Simulation summary

ZrTi2N4 [Fd-3m] by r²SCANh -> magnetization M 0.00 Bohr magnetons per atom
ordered AgGa₀.₅Al₁.₅ [P3̄m1] by r²SCAN -> magnetization M 0.00 Bohr magnetons per atom